Calculated properties

Compound & Space group & System & Functional & Remark & Result \\
\hline
Cd$_2$MgS$_3$ & Cm & Vac$_{S}^{×}$ (site 1 of 6), calculated in a cell of 36 atoms & HSE06 & - & theoretical maximum bandgap in the neighbourhood of the Fermi energy 2.467 eV; theoretical energy separation between the highest filled and lowest empty states 2.467 eV \\
MgPb2SSe2 & Imm2 & (010) surface, 8.8 Å film & rSCAN & - & electron affinity 3.43 eV \\
Ti2Sn2S5Se3 & Cm & As substituting for S (site 3 of 4), 1 in 10 & PBEsol & - & DOS within ~0.4 eV of E$_F$ 0.349 states/eV per atom \\
HfZrW2C4 & C2/m & neutral Hf vacancy, 32-atom cell, from the pure elements & r2SCAN+SOC & doubtful: it includes the strain energy of another functional's geometry & formation energy 4.24 eV \\
Fe$_4$MnSc & F$\bar{4}$3m & Ru$_{Fe}$, 1/16 substitution & LDA & - & DOS within ~0.4 eV of E$_F$ 1.212 states/eV per atom; spin polarization near the Fermi level 15.28 %; net μ$_{spin}$ per cell 39.07 Bohr magnetons; maximum atom-resolved spin moment 3.294 Bohr magnetons \\
layered perovskite distrontium ruthenate & - & - & vdW-DF-cx & - & DOS within ~0.2 eV of E$_F$ 0.506 states/eV per atom \\
CrCuAl2 & P4/mmm & - & PBEsol+DMFT & - & highest long-lived on-site d-electron moment in the paramagnetic (PM) phase 1.781 Bohr magnetons; maximum instantaneous local moment of a d shell 2.566 Bohr magnetons \\
Ca$_2$Pt$_3$Rh & R$\bar{3}$m & Ir$_{Pt}$, 1/12 substitution & HSE06 & - & DOS within ~0.4 eV of E$_F$ 0.346 states/eV per atom \\